RPBE at r2SCAN's lattice predicts that interstitial nitrogen neighboring tantalum at the hafnium position in monoclinic HfO₂ (C1-symmetric defect at the 3-fold O site, q = 0) has a bond length N-O (at the defect) of 1.500 Å.